First-principles data

cubic silicon [Fd-3m], compressive loading in the [111] direction, uniaxial stress state by HSE06 on r²SCAN geometries (remark: on a coarse k-mesh that may miss the band edges) -> band gap (at r2SCAN's highest stress) 0.00 eV